DFT results

* a-SiO2 with 4.1 surface OH sites per nm², band of the antisymmetric C-H stretch of CH3 bonded to N (the higher in wavenumber of 2 such; 4 modes per cell) at the reacting site after the step O-H* + SiMe2(NMe2)2 → O-SiMe(NMe2)2* + CH4, lateral cell size 1.5 nm²: rev-vdW-DF2 (remark: one small patch, and a learned potential made the glass; the product may have lower forms) average length of the stretching bonds 1.101 Å
* bare Ru(0001), band of the C-C stretch of CH bonded to two C and Ru (the 2nd highest in wavenumber of 4 such; one mode per cell) at the reacting site after the step aniline → NHPh* + H* (aniline dissociates at a bond to H), 1.0 nm² cell: rev-vdW-DF2 (remark: the product may have lower forms) average length of the stretching bonds 1.448 Å
* hydroxylated monoclinic HfO2(001), with 7.6 bridging OH per nm², band of the O-H stretch of OH bonded to three Hf (one mode per cell) at the reacting site after the step O-H* + HfCl4 → O-HfCl3* + HCl, 1.1 nm² cell: rev-vdW-DF2 (remark: the product may have lower forms) average length of the stretching bonds 0.977 Å
* β-Si3N4(0001) with 6.0 NH2 and 6.0 NH per nm², band of the antisymmetric N-H stretch of weakly hydrogen-bonded NH2 bonded to Si (2 modes per cell) at the reacting site before the step N-H* + SiMe2(NMe2)2 → N-SiMe2(NMe2)* + HNMe2, 1.5 nm² cell: r²SCAN+rVV10 average length of the stretching bonds 1.011 Å, Cartesian spring constant between the bonded atoms along the internuclear axis 41.8 eV/Å², H···N hydrogen bond distance 2.24 Å